MS2 run on VTaZrSi6 in No. 3 finished: electronic DOS in a window of about ±0.4 eV centered on the Fermi energy = 0.289 states/eV per atom